Computed values

## Hg$_2$SrF$_6$ [Immm]
r²SCAN results
density: 7.48 g/cm³
energy above competing phases: 7 meV/atom
cohesive energy: 3.37 eV/atom

## calcium pyrovanadate (Ca$_2$V$_2$O$_7$) [C2/m]
r²SCAN results
density: 3.02 g/cm³
energy above competing phases: -47 meV/atom
cohesive energy: 6.05 eV/atom

## AlCs$_3$Te$_3$ [P2$_1$/c]
r²SCAN+rVV10 results
density: 4.33 g/cm³
energy above competing phases: -68 meV/atom
cohesive energy: 3.12 eV/atom

## α-mercurous molybdate
r²SCAN+rVV10 results
density: 8.34 g/cm³
energy above competing phases: -18 meV/atom
cohesive energy: 4.10 eV/atom